[HSE06] TiS₂ (space group I4₁/amd), molybdenum-on-titanium substitution (Mo_Ti), sublattice concentration 1/8: computed gap between filled and empty levels = 0.000 eV
[r2SCAN] Zr₄InN (space group P2/m) (remark: doubtful: the average over energy may be far from the value at the Fermi level itself, and can even change the other way): density of states within about 0.4 eV of the Fermi level = 0.669 states/eV per atom
[PBEsol] HfTi2ZrO8 (space group I-4): energy of formation = -3.38 eV per atom
[PBEsol] Pt2ZnAu (space group C2/c): density of states within about 0.4 eV of the Fermi level = 0.501 states/eV per atom, shear modulus (Hill average) = 38.37 GPa, Young's modulus (Hill average) = 108.5 GPa, highest zone-centre vibration of the computed cell = 184.1 cm⁻¹, energy of mixing from PtZn and PtAu in the Pmmn structure = -18.93 meV/atom, Poisson's ratio (Hill average) = 0.414
[PBEsol] TiFeP (space group P6̄2m), selenium-on-phosphorus substitution (Se_P) (next to 3 Fe and 6 Ti), sublattice concentration 1/9: substitution energy = 1.47 eV
[PBEsol] AgIn (100) surface (space group P2₁/m), 13.0 Å slab: density of states within about 0.2 eV of the Fermi level = 0.354 states/eV per atom
[PBEsol] Fe₅CoNi₄ (space group P4/mmm): elastic constant C13 = 170.2 GPa, elastic constant C33 = 315.4 GPa, elastic constant C44 = 139.9 GPa, largest spin moment on one atom = 2.586 μB, Poisson's ratio (Hill average) = 0.298, longitudinal speed of sound in a polycrystal = 6.155 km/s
[PBEsol] Fe₁₁Si₅ (space group Pm3̄m), tin-on-iron substitution (Sn_Fe) (next to 8 Fe), doped with 9.09% tin: density of states within about 0.4 eV of the Fermi level = 0.654 states/eV per atom, spin polarisation near the Fermi level = 34.19 %, net spin moment of the cell = 8.215 μB, largest spin moment on one atom = 2.631 μB
[HSE06] RuSeTe (001) surface (space group P2₁3), 12.3 Å slab: electron affinity = 4.00 eV
[HSE06] PbGeTeO₆ (space group P312), vanadium-on-tellurium substitution, sublattice concentration 1/6: computed widest gap near the Fermi level = 2.457 eV, computed gap between filled and empty levels = 0.000 eV
[optB86b-vdW] NbW₃S₅Te₃ (space group P3m1): density of states within about 0.4 eV of the Fermi level = 0.286 states/eV per atom
[r2SCAN] Mo2P3As (space group Cm), (010) surface, 9.4 Å film: surface energy = 2.32 J/m²
[DD-RSH-CAM] Ba5Nb4O15 (space group P-3m1), Ta substituting for Nb (3-fold site), 1 in 4: computed widest gap near the Fermi level = 4.954 eV, computed gap between filled and empty levels = 4.954 eV [experiment: undoped Ba5Nb4O15 (layered perovskite, P-3m1): band gap 3.85 eV]
[TM] Mn2IrPtSn2 (space group P-4m2): volume = 19.0 Å³ per atom
[PBEsol] SrZn₂F₆ (space group C2/m): bulk modulus = 62 GPa
[PBEsol] WAlO₄ (space group C2/m), antimony-on-aluminum substitution (Sb_Al), sublattice concentration 1/8: computed widest gap near the Fermi level = 0.335 eV, computed gap between filled and empty levels = 0.258 eV
[r2SCAN] Ti₂ZnO (space group P2₁/m), neutral titanium interstitial (Tiᵢ), 32-atom supercell: largest shift of a host atom = 1.043 Å
[LDA] ordered GaP₀.₇₅Sb₀.₂₅ (space group Amm2), tellurium-on-antimony substitution (Te_Sb), sublattice concentration 1/4: computed gap between filled and empty levels = 0.000 eV
[r2SCAN+rVV10] FeIn₂Se₄ (101) surface (space group I4̄2m), 15.4 Å slab: net moment = 0.57 μB per atom
[vdW-DF] InGa₂P₂Sb (space group Cm): mean electron mass = 0.05 electron masses
[r2SCAN+SOC] LuPo (110) surface (space group Fm3̄m), 13.0 Å slab: density of states within about 0.2 eV of the Fermi level = 0.771 states/eV per atom
[r2SCAN+rVV10] MgNiO₂ (space group Pmmm), fluorine-on-oxygen substitution (F_O) (next to 4 Mg and 2 Ni), sublattice concentration 1/24 (remark: doubtful: it includes the strain energy of another functional's geometry): substitution energy = 1.15 eV
[MVS] TiGaF₆ (space group R3̄) (remark: doubtful: the run may have ended in a false, metastable or unconverged electronic or spin state): density of states within about 0.4 eV of the Fermi level = 0.412 states/eV per atom, spin polarisation near the Fermi level = 99.96 %
[r2SCAN+rVV10] Pb2Sn2TeSe3 (space group Cm): mean distance from Se to its 5 nearest neighbours = 3.072 Å, mean distance from Te to its 5 nearest neighbours = 3.108 Å
[PBEsol] VPd (100) surface (space group P4/nmm), 13.8 Å slab: work function = 4.31 eV
[LDA] SrMg₂Rh₂ (space group I4/mmm): energy of formation = -0.25 eV per atom
[PBEsol] Li₂SrAsH (space group Cmcm): volume = 16.7 Å³ per atom
[r2SCAN] LaYMn₄Si₄ (space group P4/mmm), neutral silicon-on-manganese antisite defect (Si_Mn), 30-atom supercell: mean outward shift of the defect site's first shell of neighbours = 0.084 Å, largest shift of a host atom = 0.098 Å
[r2SCAN] CsAlH₂ (space group Cmcm), neutral hydrogen monovacancy (V_H), 64-atom supercell: net spin moment of the cell = 1 μB, largest spin moment on one atom = 0.044 μB
[SCAN+rVV10] ordered Mg₀.₈₇₅Zn₀.₁₂₅ (space group P6̄m2), neutral zinc monovacancy (V_Zn), 48-atom supercell (remark: doubtful): density of states within about 0.4 eV of the Fermi level = 0.318 states/eV per atom
[HSE03] VPtSe₃Te (space group Pm), 2D sheet, layer number N = 1: largest spin moment on one atom = 1.395 μB
[r2SCAN] r-TiAl₂, tantalum-on-titanium substitution (Ta_Ti), sublattice concentration 1/8: density of states within about 0.4 eV of the Fermi level = 0.428 states/eV per atom